Computed values

When the (001) surface plane of face-centered cubic Zr (d<sub>slab</sub> = 11.3 Å) is calculated with EAM (force field), the surface energy is 1.37 J/m². In the lab, Zr (α (hcp), P63/mmc) shows a mean surface energy of 1.9 J/m². When the (11-20) surface plane of trigonal WMoN<sub>2</sub> (space group P3m1) (d<sub>slab</sub> = 7.3 Å) is calculated with DFT (PBEsol) (remark: doubtful: it includes the strain energy of another functional's geometry), the surface energy is 1.65 J/m². We ran DFT (PBE) on the (11-20) surface plane of trigonal AgIn (space group P3m1) (d<sub>slab</sub> = 6.5 Å) and found that its surface energy is 0.40 J/m². When the (110) surface plane of orthorhombic TiNbGe<sub>4</sub> (space group F222) (d<sub>slab</sub> = 6.6 Å) is calculated with PET-MAD-S 1.6 (machine-learned potential), the surface energy is 1.50 J/m². When the (110) surface of Ru (space group Fm-3m) (8.1 Å film) is calculated with DFT (PBE), the surface energy is 2.78 J/m². We ran DFT (PBEsol) on the (001) surface plane of tetragonal RhCu<sub>2</sub> (space group I4/mmm) (d<sub>slab</sub> = 10.9 Å) and found that its surface energy is 2.21 J/m². When the (110) surface plane of zinc-blende TlBi (d<sub>slab</sub> = 19.4 Å) is calculated with r²SCAN+SOC (remark: doubtful: it includes the strain energy of another functional's geometry), the surface energy is 0.24 J/m². When the (001) surface of AgAl (space group I41/amd) (8.4 Å film) is calculated with WC (remark: doubtful: it includes the strain energy of another functional's geometry), the surface energy is 1.18 J/m². We ran DFT (PBEsol) on the (001) surface plane of arsenopyrite (FeAsS) (d<sub>slab</sub> = 10.5 Å) (remark: doubtful) and found that its surface energy is 1.34 J/m². When the (001) surface plane of orthorhombic Ag<sub>3</sub>Sn (d<sub>slab</sub> = 15.8 Å) is calculated with MACE-MPA-0 (machine-learned potential), the surface energy is 0.55 J/m². We ran DFT (PBE) on the (110) surface of Cs2SnBr2I4 (space group Imm2) (6.9 Å film) and found that its surface energy is 0.04 J/m². When the (100) surface plane of monoclinic Au<sub>4</sub>O<sub>3</sub>S<sub>3</sub> (space group C2) (d<sub>slab</sub> = 17.1 Å) is calculated with DFT (PBEsol) (remark: doubtful: it includes the strain energy of another functional's geometry), the surface energy is 1.12 J/m². We ran DFT-LDA on the (11-20) surface of FePdSi4 (space group R-3m) (5.6 Å film) (remark: doubtful: it includes the strain energy of another functional's geometry) and found that its surface energy is 1.67 J/m². When the (100) surface plane of orthorhombic TiPdSi<sub>2</sub> (space group Pmn2<sub>1</sub>) (d<sub>slab</sub> = 3.9 Å) is calculated with PW91 (remark: doubtful: it includes the strain energy of another functional's geometry), the surface energy is 1.14 J/m². When the (001) surface plane of orthorhombic WGeSi (space group Cmcm) (d<sub>slab</sub> = 4.6 Å) is calculated with DFT (PBE), the surface energy is 1.78 J/m². When the (10-10) surface plane of hexagonal SiC (space group P6<sub>3</sub>/mmc) (d<sub>slab</sub> = 12.4 Å) is calculated with DFT (PBEsol), the surface energy is 3.29 J/m². In the lab, SiC (hexagonal, P63mc) shows a mean surface energy of 3 J/m². When the (10-10) surface plane of hexagonal NaNbS<sub>2</sub> (space group P6<sub>3</sub>/mmc) (d<sub>slab</sub> = 14.8 Å) is calculated with MACE-MPA-0 (machine-learned potential), the surface energy is 0.94 J/m². We ran DFT (PBE) on the (100) surface plane of tetragonal CoNi<sub>2</sub>Si<sub>6</sub> (space group I4/mmm) (d<sub>slab</sub> = 7.6 Å) and found that its surface energy is 1.36 J/m². We ran PW91 on the (110) surface plane of L21 Ni<sub>2</sub>MnIn (d<sub>slab</sub> = 8.6 Å) (remark: doubtful: it includes the strain energy of another functional's geometry) and found that its surface energy is 1.28 J/m². When the (100) surface plane of orthorhombic K<sub>2</sub>Au<sub>3</sub> (space group Immm) (d<sub>slab</sub> = 7.3 Å) is calculated with PET-OMAD-S (machine-learned potential), the surface energy is 0.46 J/m². When the (110) surface plane of cubic Li<sub>2</sub>AgPb (space group F-43m) (d<sub>slab</sub> = 4.7 Å) is calculated with DFT-LDA (remark: doubtful: it includes the strain energy of another functional's geometry), the surface energy is 0.73 J/m². We ran DFT (PBEsol) on the (100) surface of Ba2PdO3 (space group Immm) (5.8 Å film) (remark: doubtful: it includes the strain energy of another functional's geometry) and found that its surface energy is 1.42 J/m². When the (010) surface plane of orthorhombic InAlN<sub>2</sub> (space group Pmc2<sub>1</sub>) (d<sub>slab</sub> = 17.4 Å) is calculated with MACE-MPA-0 (machine-learned potential), the surface energy is 1.45 J/m². When the (001) surface plane of rock-salt ZrC (d<sub>slab</sub> = 14.0 Å) is calculated with SevenNet-0 (machine-learned potential), the surface energy is 1.68 J/m². In the lab, ZrC (Fm-3m) shows a mean surface energy of 0.9 J/m². When the (11-20) surface of Sn2GeSeTe2 (space group P3m1) (8.5 Å film) is calculated with MACE-MPA-0 (machine-learned potential), the surface energy is 0.19 J/m². When the (001) surface plane of baddeleyite-type HfO<sub>2</sub> (d<sub>slab</sub> = 10.3 Å) is calculated with AM05 (remark: doubtful: it includes the strain energy of another functional's geometry), the surface energy is 1.59 J/m². When the (0001) surface plane of hcp Gd (d<sub>slab</sub> = 8.7 Å) is calculated with r2SCAN meta-GGA (remark: doubtful: it includes the strain energy of another functional's geometry), the surface energy is 0.91 J/m². When the (010) surface plane of orthorhombic TiTaAl<sub>4</sub> (space group Amm2) (d<sub>slab</sub> = 3.9 Å) is calculated with r2SCAN meta-GGA (remark: doubtful: it includes the strain energy of another functional's geometry), the surface energy is 1.98 J/m². When the (11-20) surface of Mg2ZnSTe2 (space group P3m1) (8.7 Å film) is calculated with PET-OMAD-S (machine-learned potential), the surface energy is 0.19 J/m². When the (10-10) surface plane of 2H-GaSb (d<sub>slab</sub> = 14.9 Å) is calculated with DFT-LDA (remark: doubtful: it includes the strain energy of another functional's geometry), the surface energy is 0.57 J/m². When the (110) surface of TaWMo2 (space group Fm-3m) (6.7 Å film) is calculated with PET-OMAD-S (machine-learned potential), the surface energy is 3.18 J/m². We ran DFT (PBEsol) on the (11-20) surface of Li5NCl2 (space group R-3m) (7.2 Å film) and found that its surface energy is 0.50 J/m².